DFT results

* Ag₄Ti in I4/m: DFT-r2SCAN formation energy 0.06 eV/atom
* GeRh₂SiSr in Cmme, Al replacing Si (AlSi), 1 in 6: PET-OMat-S (machine-learned potential) substitution energy 0.26 eV
* Pd3Se4 in P-1, S substituting for Se (5-fold site), 1 in 20: DFT-PBEsol lattice constant a 3.826 Å, lattice constant b 6.335 Å, lattice constant c 6.480 Å, mean distance from the doped site to its 5 nearest neighbours 2.523 Å, change in volume per atom -0.662 %
* CoSi₃Zr₃ in C2/m, Hf replacing Zr (HfZr) (7-fold site), 1 in 18: MACE-MPA-0 (machine-learned potential) substitution energy 0.23 eV
* B2 VRu in Pm-3m, Cr substituting for V, 6.25% Cr: DFT-r2SCAN density of states within about 0.4 eV of the Fermi level 0.965 states/eV per atom, spin polarisation near the Fermi level 56.64 %, net spin moment of the cell 14.55 μB, largest spin moment on one atom 3.206 μB
* ordered HfS₀.₅Te₁.₅ in C2/m, free-standing 2D crystal, 1 layer: HSE06+D3(BJ) calculated smallest direct gap 0.304 eV
* AsPSe₂Y₄ in P2/m, Te replacing P (TeP), 1 in 4: HSE12s density of states within about 0.4 eV of the Fermi level 0.292 states/eV per atom
* Cd₃Mg₃SSe₅ in Cm: HLE17 calculated band gap 2.63 eV